DFT results

An O atom (of a hydroxyl; neighbours Ga at 1.93 Å (which has 4 O), Zn at 2.00 Å (4 O), Ga at 2.29 Å (5 O); H at 0.968 Å; 0.97 Å from the defect) at interstitial H (charge +1; as a hydroxyl; nearest metals Ga at 2.5 Å, Zn at 2.5 Å, Ga at 2.7 Å, Ga at 3.4 Å and In at 3.4 Å) in amorphous InGaZnO4 quenched at 270 K/ps (1 eV broadening, energies calibrated against the measured ZnO peak) was studied in r2SCAN with a full core hole (remark: not checked against measurements; a learned potential made the glass), where its absolute height of the 1st of 3 peaks in the oxygen K-edge absorption spectrum equals 1.48 Mb, its absolute height of the 2nd of 3 peaks in the oxygen K-edge absorption spectrum equals 0.69 Mb and its O K-edge NEXAFS cross section at the 3rd of 3 maxima equals 0.39 Mb.